Simulation summary

CdGeI₄ (P2/m, no. 10); vdW-DF3-opt2; mixing enthalpy with respect to R-3m GeI₂ and R-3m CdI₂: 3.938 meV/atom
CdGe₃I₈ (R-3m, no. 166); HSE (remark: doubtful: it includes the strain energy of another functional's geometry); mixing enthalpy with respect to R-3m GeI₂ and R-3m CdI₂: 5.780 meV/atom